Compound  System  Functional  Remark  Standard-state reduction potential referenced to SHE [V]
aqueous half-reaction [Ce(HO2)(H2O)7]³⁺ + e⁻ ⇌ [Ce(HO2)(H2O)6]²⁺ + H2O  ligand, in any protonation state: peroxide  PBE0-D3(BJ)/SMD//B3LYP-D4 with 12 explicit outer waters  the method's mean absolute error on like measurements is 0.19 V  1.62
the aqueous half-reaction [Fe(NH2OH)(H2O)5]³⁺ + e⁻ ⇌ [Fe(NH2OH)(H2O)5]²⁺  ligand, in any protonation state: hydroxylamine  r2SCAN-D4/SMD//B3LYP-D4 with no outer waters and a literature proton hydration energy  the same calculation in ωB97M-V/SMD missed its lab check; the method's mean absolute error on like measurements is 0.26 V  0.75
the aqueous half-reaction [CeO(H2O)6]²⁺ + e⁻ ⇌ [Ce(OH)2(H2O)5]⁺  -  PBE0-D3(BJ)/SMD//B3LYP-D4 with 12 explicit outer waters  the method's mean absolute error on like measurements is 0.19 V  1.20
the aqueous half-reaction [MoO2(OH)(H2O)3]⁺ + H⁺ + e⁻ ⇌ [MoO(OH)2(H2O)3]⁺  -  ωB97M-V/C-PCM//B3LYP-D4 with no outer waters  the same calculation in ωB97M-V/SMD missed its lab check  0.41
the aqueous half-reaction [Cu(CH3O3S)(H2O)5]⁺ + e⁻ ⇌ [Cu(CH3O3S)(H2O)3] + 2 H2O  ligand, in any protonation state: methanesulfonate  ωB97M-V/SMD//B3LYP-D4 with 12 explicit outer waters  the method's mean absolute error on like measurements is 0.19 V  0.07
aqueous half-reaction [Cu(C2H7NO)2(H2O)2]²⁺ + e⁻ ⇌ [Cu(C2H7NO)2]⁺ + 2 H2O  ligand, in any protonation state: ethanolamine  PBE0-D3(BJ)/SMD//B3LYP-D4 with no outer waters and a literature proton hydration energy  the same calculation in ωB97M-V/SMD missed its lab check; the method's mean absolute error on like measurements is 0.38 V  0.35
aqueous half-reaction [Fe(OH)4]⁻ + H⁺ + e⁻ ⇌ [Fe(OH)3(H2O)]⁻  -  r2SCAN-D4/SMD//B3LYP-D4 with no outer waters  the same calculation in ωB97M-V/SMD missed its lab check; the method's mean absolute error on like measurements is 0.26 V  -0.61
aqueous half-reaction [Cu(C2O4)2(H2O)]²⁻ + e⁻ ⇌ [Cu(C2O4)2]³⁻ + H2O  ligand, in any protonation state: oxalate  PBE0-D3(BJ)/SMD//B3LYP-D4 with 12 explicit outer waters  the method's mean absolute error on like measurements is 0.19 V  -0.41
aqueous half-reaction [RuOF4(H2O)] + 2 H⁺ + 2 e⁻ ⇌ [RuF4(H2O)2]  -  ωB97M-V/C-PCM//B3LYP-D4 with no outer waters  the same calculation in ωB97M-V/SMD missed its lab check  1.97
aqueous half-reaction [Cu(OH)(H2O)5]²⁺ + H⁺ + e⁻ ⇌ [Cu(H2O)6]²⁺  -  r2SCAN-D4/SMD//B3LYP-D4 with no outer waters  the same calculation in ωB97M-V/SMD missed its lab check; the method's mean absolute error on like measurements is 0.26 V; a ligand is largely a radical, so the oxidation state is only formal  2.68
aqueous half-reaction [Au(OH)2(H2O)2]⁺ + 2 H⁺ + 2 e⁻ ⇌ [Au(H2O)2]⁺ + 2 H2O  -  ωB97M-V/SMD//B3LYP-D4 with 12 explicit outer waters  the method's mean absolute error on like measurements is 0.19 V  1.32
aqueous half-reaction [Pt(OH)4(H2O)2] + 2 H⁺ + 2 e⁻ ⇌ [Pt(OH)2(H2O)2] + 2 H2O  -  LC-ωPBE-D3(BJ)/SMD//B3LYP-D4 with no outer waters  the same calculation in ωB97M-V/SMD missed its lab check; the method's mean absolute error on like measurements is 0.44 V  1.03
aqueous half-reaction [Sn(H2PO4)(OH)3(H2O)2] + 2 H⁺ + 2 e⁻ ⇌ [Sn(HPO4)(H2O)3] + 2 H2O  ligand, in any protonation state: phosphate  ωB97M-V/SMD//B3LYP-D4 with 12 explicit outer waters plus a DLPNO-CCSD(T) correction found without them  the method's mean absolute error on like measurements is 0.09 V  0.07
the aqueous half-reaction [Cu(C2H3N3)(H2O)5]²⁺ + e⁻ ⇌ [Cu(C2H3N3)(H2O)2]⁺ + 3 H2O  ligand, in any protonation state: 1,2,4-triazole  PBE0-D3(BJ)/SMD//B3LYP-D4 with no outer waters and a literature proton hydration energy  the same calculation in ωB97M-V/SMD missed its lab check; the method's mean absolute error on like measurements is 0.38 V  0.67
aqueous half-reaction [VOCl2(OH)(H2O)2] + H⁺ + e⁻ ⇌ [VOCl2(H2O)3]  -  ωB97M-V/SMD//B3LYP-D4 with 12 explicit outer waters  the method's mean absolute error on like measurements is 0.19 V; a species may have a lower form  1.53
one-electron reduction of [Co(C2H6O7P2)(H2O)4]⁺ to [Co(C2H6O7P2)(H2O)4] in aqueous solution  ligand, in any protonation state: 1-hydroxyethane-1,1-diphosphonate  ωB97M-V/SMD//B3LYP-D4 with no outer waters and a literature proton hydration energy  this method missed its lab check; the method's mean absolute error on like measurements is 0.49 V  2.12
aqueous half-reaction [PtCl(OH)3(H2O)2] + 2 H⁺ + 2 e⁻ ⇌ [PtCl(OH)(H2O)2] + 2 H2O  -  ωB97M-V/SMD//B3LYP-D4 with 12 explicit outer waters plus a DLPNO-CCSD(T) correction found without them  the method's mean absolute error on like measurements is 0.09 V  0.92
aqueous half-reaction [Pd(OH)2(H2O)4]²⁺ + 2 H⁺ + 2 e⁻ ⇌ [Pd(H2O)4]²⁺ + 2 H2O  -  r2SCAN-D4/SMD//B3LYP-D4 with 12 explicit outer waters  the method's mean absolute error on like measurements is 0.30 V; a structure keeps a stray imaginary mode  1.15
aqueous half-reaction [Co(OH)4(H2O)2]⁻ + e⁻ ⇌ [Co(OH)4]²⁻ + 2 H2O  -  ωB97M-V/SMD//B3LYP-D4 with no outer waters and a literature proton hydration energy  this method missed its lab check; the method's mean absolute error on like measurements is 0.49 V  0.80
aqueous half-reaction [Cu(NH2OH)2(H2O)4]²⁺ + e⁻ ⇌ [Cu(NH2OH)2]⁺ + 4 H2O  ligand, in any protonation state: hydroxylamine  r2SCAN-D4/SMD//B3LYP-D4 with 12 explicit outer waters  the method's mean absolute error on like measurements is 0.30 V  0.11
the aqueous half-reaction [Cu(SO3)(H2O)3] + e⁻ ⇌ [Cu(SO3)(H2O)2]⁻ + H2O  ligand, in any protonation state: sulfite  PBE0-D3(BJ)/SMD//B3LYP-D4 with 12 explicit outer waters  the method's mean absolute error on like measurements is 0.19 V  0.30
one-electron reduction of [Ru(OH)2(H2O)4]⁺ to [Ru(OH)2(H2O)4] in aqueous solution  -  r2SCAN-D4/SMD//B3LYP-D4 with 12 explicit outer waters  the method's mean absolute error on like measurements is 0.30 V  -1.04
the aqueous half-reaction [CeCl2(H2O)6]²⁺ + H2O + e⁻ ⇌ [CeCl2(H2O)7]⁺  -  LC-ωPBE-D3(BJ)/SMD//B3LYP-D4 with no outer waters and a literature proton hydration energy  the same calculation in ωB97M-V/SMD missed its lab check; the method's mean absolute error on like measurements is 0.44 V  2.54
aqueous half-reaction [Fe(OH)2(H2O)4]⁺ + e⁻ ⇌ [Fe(OH)2(H2O)3] + H2O  -  ωB97M-V/C-PCM//B3LYP-D4 with no outer waters and a literature proton hydration energy  the same calculation in ωB97M-V/SMD missed its lab check  0.50
aqueous half-reaction [Cu(C5H7NO4)(H2O)3] + e⁻ ⇌ [Cu(C5H7NO4)(H2O)]⁻ + 2 H2O  ligand, in any protonation state: L-glutamate  ωB97M-V/SMD//B3LYP-D4 with 12 explicit outer waters  the method's mean absolute error on like measurements is 0.19 V  0.07
aqueous half-reaction [Pt(OH)2(H2O)4]²⁺ + 2 e⁻ ⇌ [Pt(OH)2(H2O)2] + 2 H2O  -  ωB97M-V/SMD//B3LYP-D4 with 12 explicit outer waters  the method's mean absolute error on like measurements is 0.19 V  0.83
aqueous half-reaction [RuO2F2(H2O)2] + 2 e⁻ ⇌ [RuF2(OH)4]²⁻  -  r2SCAN-D4/SMD//B3LYP-D4 with 12 explicit outer waters  the method's mean absolute error on like measurements is 0.30 V  0.68
aqueous half-reaction [MoOF(OH)3]⁻ + H2O + H⁺ + e⁻ ⇌ [MoF(OH)4(H2O)]⁻  -  PBE0-D3(BJ)/SMD//B3LYP-D4 with 12 explicit outer waters  the method's mean absolute error on like measurements is 0.19 V  -0.37
1e⁻/1H⁺ reduction of [Ti(OH)3(H2O)3]⁺(aq) to [Ti(OH)2(H2O)4]⁺(aq)  -  r2SCAN-D4/SMD//B3LYP-D4 with no outer waters  the same calculation in ωB97M-V/SMD missed its lab check; the method's mean absolute error on like measurements is 0.26 V  -0.71
aqueous half-reaction [Sn(C2O4)(OH)4]²⁻ + 2 H⁺ + 2 e⁻ ⇌ [Sn(C2O4)(OH)2]²⁻ + 2 H2O  ligand, in any protonation state: oxalate  PBE0-D3(BJ)/SMD//B3LYP-D4 with no outer waters  the same calculation in ωB97M-V/SMD missed its lab check; the method's mean absolute error on like measurements is 0.38 V  0.10
aqueous half-reaction [Fe(NH3)5(H2O)]³⁺ + e⁻ ⇌ [Fe(NH3)5(H2O)]²⁺  -  r2SCAN-D4/SMD//B3LYP-D4 with no outer waters and a literature proton hydration energy  the same calculation in ωB97M-V/SMD missed its lab check; the method's mean absolute error on like measurements is 0.26 V  0.48
aqueous half-reaction [Cu(C3H2O4)(H2O)3] + e⁻ ⇌ [Cu(C3H2O4)(H2O)2]⁻ + H2O  ligand, in any protonation state: malonate  PBE0-D3(BJ)/SMD//B3LYP-D4 with no outer waters and a literature proton hydration energy  the same calculation in ωB97M-V/SMD missed its lab check; the method's mean absolute error on like measurements is 0.38 V  -0.16